1. amorphous InGaZnO4, O atom (bonded to 1 Ga and 2 Zn; to 2 Ga and 2 Zn without the defect; 3.92 Å from the defect) at an O vacancy holding one H (charge -1; as H on metal; the missing O was bonded to 1 In, 2 Ga and 1 Zn; nearest metals Ga at 1.8 Å, Ga at 2.1 Å, In at 2.3 Å, Zn at 2.4 Å and In at 3.7 Å): DFT (r2SCAN) (remark: not checked against measurements; a learned potential made the glass; metals trap two of the electrons, and in HSE06 such forms are almost never as stable as charge +1; without the cell's charged background, about 0.2 eV higher per unit of positive charge; with the core hole its sign may differ) initial-state O 1s core-level shift (CLS) from the mean O binding energy in the defect-free film -0.33 eV, initial-state O 1s core-level shift (CLS) from the same atom's binding energy in the pristine structure -0.91 eV